| Crystal | Symmetry | System | Method | Remark | Result |
|---|---|---|---|---|---|
| hexagonal WN | No. 187 | - | PBE | - | DOS near EF (about ±0.2 eV) 0.518 states/eV per atom; average vF 7.036 10⁵ m/s; Drude plasma energy ħω_p averaged over directions 8.301 eV; bare in-plane plasma frequency ωp,ab 8.114 eV; intraband plasma frequency ωp (E ∥ c) 8.663 eV; (ρλ)_avg over directions 5.270 10⁻¹⁶ Ω m² |
| Mn3S2Se | No. 119 | - | PET-OMat-S (machine-learned potential) | not the ground state | ΔEf -0.5 eV atom⁻¹ |
| InTe | - | freestanding sheet, strained +1% along both in-plane axes | HSE06 | - | E_vac − E_VBM 5.8 eV |
| LiBiGe2O6 | P4/mmm | at 6 GPa | HSE06+D3(BJ) | - | calculated electronic band gap 2.6 eV |
| Ge3N4 | No. 220 | under biaxial strain of -0.75% in the (110) plane | HSE06@PBE | - | calculated minimum direct band gap 3.121 eV |
| Li8SiO6 | No. 185 | +3% shear, axes [11-20] and [1-100] | PBEsol | - | nearest-neighbor distance averaged over all atoms 1.833 Å; shortest O–neighbor distance in the first coordination shell 1.642 Å; distance from oxygen to the furthest atom in its first coordination sphere 2.035 Å |
| TaLaBa2O6 | No. 38 | - | MACE-MPA-0 (machine-learned potential) | - | volume per atom 18 Å³ per atom |
| Nb2S5 | No. 65 | - | LDA | doubtful: it includes the strain energy of another functional's geometry | ΔEf -0.7 eV atom⁻¹ |